Calculated properties

GGA-PBEsol predicts that a thin (001)-oriented layer of copper (Cu) (roughly 7 angstroms thick) has a calculated band gap of 0.00 eV.

GGA-PBE predicts that strontium calcium niobium oxide (Sr₅CaNb₂O₈) (I4/mmm) has a calculated band gap of 0.00 eV.

B3LYP gives hafnium zirconium titanium sulfide (Hf₂ZrTiS₈) (P2/m) a calculated band gap of 1.48 eV.

r²SCAN predicts that the Ru-Ir compound RuIr₅ (C2/m) has a calculated band gap of 0.00 eV.

HSE06@PBE gives lithium bismuthate (LiBiO₃) (R-3c) a calculated band gap of 1.69 eV. In experiments on LiBiO3 (Pccn), the band gap is 1.63 eV.

r²SCAN gives the (1 1 0) surface of TiSiGe (F222) (t_film = 8.4 Å) a calculated band gap of 0.00 eV.

GGA-PBEsol gives zincblende cadmium monosulfide a calculated band gap of 1.00 eV. Experiment gives it a band gap of 2.4 eV (zincblende, 300 K, direct).

HSE06@PBE gives Ge₅Si (Imm2) a calculated band gap of 0.74 eV.

GGA-PBE predicts that the (010) surface of In2GaAlAs4 (Cm) (8.3 Å film) has a calculated band gap of 1.16 eV.

GGA-PBE predicts that silicon(IV) selenide (SiSe₂) (Fdd2) has a calculated band gap of 2.43 eV. In the lab, SiSe2 (phase not stated) shows a band gap of 2.4 eV.

HSE06@PBE gives MgZn3Sn2Ge2N8 (P1) a calculated band gap of 2.13 eV.

HSE predicts that hafnium titanate (HfTiO₄) (C2/m) has a calculated band gap of 4.27 eV. When HfTiO4 (orthorhombic, Pbcn) is measured, the optical gap is 3.42 eV (nanostructure, nanocrystalline sputtered film, allowed indirect transition, optical transmission).